Calculated properties

ordered Sc0.5In0.5N (P4/mmm) by PET-OMAD-S+D3(BJ) (machine-learned potential) -> atomic volume 11.6 Å³/atom
In3AlP4 (Cm), (010) surface, 10.3 Å film by PBEsol -> E_vac − E_VBM 5.34 eV
monoclinic rubidium tantalate by LDA (remark: doubtful: it includes the strain energy of another functional's geometry) -> heat of formation -3.03 eV/atom
TiSi (Cmmm), (010) surface, 8.4 Å film by PBE -> mean nearest-neighbor separation 2.634 Å, film thickness t from the outermost nuclear positions 6.283 Å, closest atom–atom distance 2.633 Å